Calculated properties

the Ti–O bond-breaking step in the wet etching of TiO2 (modeled by the Ti(OH)3-OTi(OH)3 cluster) by aqueous HO2⁻ with retention of the etchant's O–O bond (3 additional explicit water molecules, 1 M etchant, pathway in which the metal first binds the incoming group) was studied in ωB97M-V/C-PCM//B3LYP-D4 (remark: this method missed its lab check; in ωB97M-V/SMD it lies below a neighboring minimum, so is no barrier from that side; includes the metal's uptake of water; the metal may hold too few waters; forms with a further bridge, which can be much lower, were left out), where its Gibbs energy of the third transition state relative to the separated reactants (H transfer, 25 °C) equals -56.2 kJ/mol.